When BaAg₃Ga [#107] is calculated with DFT-HSE06, the calculated band-gap energy is 0.0 eV.
When ScBi3Se4Te2 [Cm] is calculated with rVV10, the me* is 0.25 m_0.
We ran DFT-PBEsol on BAsO₄ [#216] and found that its static dielectric constant ε0 is 7.
We ran DFT (LDA) on MgCdZn₂S₄ [#111] and found that its formation enthalpy is -1.0 eV per atom.